DFT results

Q: What does HSE06 give for the (001) surface of monoclinic In2Nb5 (space group C2/m) (film thickness 14.7 Å)?
A: The calculated bandgap is 0.00 eV.

Q: What does HSE06 give for a neutral Li interstitial defect (Li_i) in monoclinic Cr2ScRbO8 (space group C2/m) (supercell of 36 atoms)?
A: The calculated energy of the lowest unoccupied state relative to the highest occupied state is 2.390 eV, the net spin magnetic moment per cell is 1 μ_B and the max. atomic spin moment m_s is 0.811 μ_B.